Within r2SCAN + Boltzmann transport with a constant mean free path, BaHg2Tl2 (P42/mnm) (r2SCAN structure) (remark: this method missed its lab check; the mean Hall coefficient's sign depends on the scattering that is assumed; the bands' parts of the mean Hall coefficient nearly cancel, so unequal scattering could change even its sign) is found to have an ordinary Hall coefficient for B ∥ a and ω_cτ ≪ 1 at 295 K (R_H < 0 for electrons) of -3.85 ×10⁻¹⁰ m³/C, a low-field ordinary Hall coefficient R_H at 295 K for B ∥ c of 8.73 ×10⁻¹⁰ m³/C and a directionally averaged low-field Hall coefficient R_0 at T = 295 K of 0.343 ×10⁻¹⁰ m³/C.
LuPtAl (Pnma) (r2SCAN structure, axes b < a < c) was studied in PBEsol + Boltzmann transport with a constant mean free path (remark: the same calculation in r2SCAN missed its lab check; the mean Hall coefficient's sign depends on the scattering that is assumed), where its ordinary Hall coefficient for B ∥ a and ω_cτ ≪ 1 at 295 K (R_H < 0 for electrons) equals -0.597 ×10⁻¹⁰ m³/C, its ordinary Hall coefficient for B ∥ b and ω_cτ ≪ 1 at 295 K (R_H < 0 for electrons) equals -0.465 ×10⁻¹⁰ m³/C, its low-field ordinary Hall coefficient R_H at 295 K for B ∥ c equals 1.30 ×10⁻¹⁰ m³/C and its directionally averaged low-field Hall coefficient R_0 at T = 295 K equals 0.078 ×10⁻¹⁰ m³/C.
Ni4LaB (P6/mmm) (at the r2SCAN equilibrium geometry) was studied in LAK + Boltzmann transport with a constant relaxation time (remark: the same calculation in r2SCAN missed its lab check on Hall coefficients for a constant mean free path; so anisotropic that a polycrystal's value can lie far from the mean), where its ordinary Hall coefficient for B ∥ a and ω_cτ ≪ 1 at 295 K (R_H < 0 for electrons) equals 2.76 ×10⁻¹⁰ m³/C, its low-field ordinary Hall coefficient R_H at 295 K for B ∥ c equals 7.54 ×10⁻¹⁰ m³/C and its directionally averaged low-field Hall coefficient R_0 at T = 295 K equals 4.35 ×10⁻¹⁰ m³/C.
ZnPdSc (Cmcm) (DFT-r2SCAN optimised structure, a_0 < c_0 < b_0) was studied in LAK + Boltzmann transport with a constant relaxation time (remark: the same calculation in r2SCAN missed its lab check on Hall coefficients for a constant mean free path; the mean Hall coefficient's sign depends on the scattering that is assumed), where its ordinary Hall coefficient for B ∥ a and ω_cτ ≪ 1 at 295 K (R_H < 0 for electrons) equals -0.300 ×10⁻¹⁰ m³/C, its ordinary Hall coefficient for B ∥ b and ω_cτ ≪ 1 at 295 K (R_H < 0 for electrons) equals -0.367 ×10⁻¹⁰ m³/C, its low-field ordinary Hall coefficient R_H at 295 K for B ∥ c equals -0.660 ×10⁻¹⁰ m³/C and its directionally averaged low-field Hall coefficient R_0 at T = 295 K equals -0.442 ×10⁻¹⁰ m³/C.